Computed values

| formula | method | mass per unit volume [g/cm^3] | ΔE vs. competing phases [meV/atom] | crystal binding energy relative to isolated atoms [eV atom⁻¹] | electronic DOS g(E<sub>F</sub>) [per eV per atom] |
|---|---|---|---|---|---|
| M23C6-type Cr<sub>21</sub>Mo<sub>2</sub>C<sub>6</sub> | r²SCAN | 7.33 | 111 | 4.40 | 0.65 |